DFT results

Task: estimate the PBE0 result for RuO₄ (space group C2/c) ((100) biaxial strain, ε = -3%).
Answer: calculated electronic band gap 4.1 eV

Q: What does HSE06+D3(BJ) give for Hf3Ti2Se9Te (space group P3m1) (remark: doubtful: the average over energy may be far from the value at the Fermi level itself, and can even change the other way)?
A: The density of states within about 0.4 eV of the Fermi energy is 0.160 states/eV per atom.

Task: estimate the GFN1-xTB (tight binding) result for Ga₄PAs₃ (space group Amm2).
Answer: θD from the mean sound velocity 295.3 K

Q: What does r²SCAN give for KSbI₄ (space group C2/m)?
A: The harmonic mean of the directional hole effective masses is 0.641 m_0.

Task: estimate the r²SCAN result for CsNbO₃ (space group P4mm) (remark: doubtful).
Answer: me* 0.53 m_0

Q: What does r²SCAN give for KNiSO₄ (space group C2/m)?
A: The max. atomic spin moment ms is 1.770 Bohr magnetons.

Q: What does r²SCAN give for Cu₂InGaTe₄ (space group Amm2)?
A: The average volume per atom is 29 Å3/atom.

Q: What does r²SCAN give for BaSrHfS₄ (space group Cmmm) ((001) biaxial strain, ε = +0.5%)?
A: The strain energy is 0.456 meV/atom and the half-trace of the in-plane stress tensor (compression negative) is 0.543 GPa.